zincblende aluminum arsenide (F-43m), Ge_Al defect
functional: DD-RSH-CAM
remark: a lower state may be missing; this method missed its lab check
(+1/0) level relative to the valence band maximum: 1.96 eV
(+1/0) level's depth below the conduction band minimum: 0.27 eV

β-Si3N4(0001) surface terminated with 6.0 OH nm⁻² and 6.0 NH nm⁻², H2 adsorbed on a full inhibitor layer of bis(dimethylamino)dimethylsilane (bound by SiMe2(NMe2)2 + H* → SiC4H12N* + C2H7N; 2.0 per nm²), 1.50 nm² cell, gas at 10 Pa
functional: transition-state theory on r2SCAN+rVV10
remark: this method missed its lab check on layers' densities and losses; the slab has a lower form
log10 of the equilibrium fractional coverage by the intact molecule at 250 °C, ignoring reactions: -6.3